| Formula | Symmetry | Case | Functional | Remark | Result |
|---|---|---|---|---|---|
| AlB2-type HfB2 | P6/mmm | r2SCAN structure | r2SCAN + Boltzmann transport with a constant mean free path | this method missed its lab check | ordinary Hall effect (OHE) coefficient in a weak a-axis magnetic field at 295 K (negative for electrons) -17.0 ×10⁻¹⁰ m³/C; R_H (ordinary, B → 0, B ∥ c, T = 295 K, negative if electron-like) -10.1 ×10⁻¹⁰ m³/C; 295 K ordinary Hall coeff. (low field, avg. over directions, − for electrons, + for holes) -14.7 ×10⁻¹⁰ m³/C |
| aluminum nitride (AlN) | - | substitutional As impurity at the N site (AsN), charge +3, spin 1/2, about C1 symmetry, nucleus: As with 1 N at 1.97 Å and 4 Al at 2.28 to 2.53 Å, part of the defect and with the most spin | DD-PBE0 on HSE06 geometries | the isotropic part lacks core polarization | Fermi contact hyperfine constant of ⁷⁵As -76.2 MHz; axial hyperfine interaction parameter b for ⁷⁵As (where A∥ = a + 2b) 212 MHz |
| Ca2Pd2Ge | Fdd2 | r2SCAN structure, axes c < a < b | HSE06 + Boltzmann transport with a constant relaxation time | the same calculation in r2SCAN missed its lab check on Hall coefficients for a constant mean free path; the mean Hall coefficient's sign depends on the scattering that is assumed; so anisotropic that a polycrystal's value can lie far from the mean | ordinary Hall effect (OHE) coefficient in a weak a-axis magnetic field at 295 K (negative for electrons) 3.32 ×10⁻¹⁰ m³/C; low-field ordinary Hall constant at 295 K for a field applied along the b direction (positive if hole-like) -33.9 ×10⁻¹⁰ m³/C; R_H (ordinary, B → 0, B ∥ c, T = 295 K, negative if electron-like) 38.5 ×10⁻¹⁰ m³/C; 295 K ordinary Hall coeff. (low field, avg. over directions, − for electrons, + for holes) 2.63 ×10⁻¹⁰ m³/C |
| H_S defect in a free-standing 1T-SnS2 monolayer | - | - | HSE06 | such values missed their lab check | (1+/0) defect level above the top of the valence band 1.90 eV; donor ionization energy (1+/0) 0.62 eV; ε(+1/0) vs. vacuum -5.54 eV; acceptor ionization energy (0/1-) 2.29 eV; (0/1-) defect level below the bottom of the conduction band 0.23 eV; ε(0/-1) vs. vacuum -5.15 eV |
| aqueous [MoO2(C2O4)(OH)(H2O)]⁻ | - | distorted octahedral, singlet, ligand bound by 2 carboxyl O; ligand, in any protonation state: oxalate | ωB97M-V/SMD//B3LYP-D4 with no outer waters | - | IAO-derived charge on the molybdenum atom 1.88 e; intrinsic atomic orbital charge on the oxalate ligand -1.38 e; average partial charge on an oxo oxygen atom from intrinsic atomic orbital analysis -0.61 e; net charge on the water ligand from IAO population analysis 0.10 e; IAO partial charge of the OH ligand -0.39 e; q_IAO(most positive H) 0.429 e |
| AlMe2(OiPr) adsorbed on bare Ta(110) | - | coverage 0.81 per nm², reacted: split into AlC5H12O (on Ta) and H (on Ta), 1 C-H bond opened | vdW-DF2 | the same calculation in r2SCAN+rVV10 missed its lab check; counts from the monomer, though the vapour can be largely dimers; other products may be lower | energy of reactive adsorption from the gas phase, negative for exothermic adsorption -2.58 eV |
| gaseous AlH2(NMe3) | - | name: dihydrido(trimethylamine)aluminium | CCSD(T)//ωB97X-D3(BJ) | not checked against measurements | vertical ionization energy 6.12 eV; IP_ad 5.22 eV; adiabatic electron affinity 0.26 eV; VDE of the anion 0.64 eV |
| amorphous multicomponent oxide with In, Ga and Zn cations in a mole ratio of 1:3:2 | - | Ga atom (neighbours O at 1.82, 1.82 and 1.86 Å; nearest metal Zn at 2.93 Å; 1.79 Å from the defect) at an O vacancy (charge +1; the missing O was bonded to 1 In and 2 Ga; nearest metals Ga at 1.8 Å, Ga at 1.9 Å, In at 2.7 Å, Zn at 3.4 Å and In at 3.5 Å) | HSE06 on r2SCAN geometries | a learned potential made the glass; this form is never the stable one in HSE06 | s-channel spin population in the atom's projector augmented-wave sphere 0.044 electrons; p component of the local spin magnetization in the PAW sphere 0.071 electrons; d contribution to the atomic spin moment inside the PAW sphere 0.014 electrons |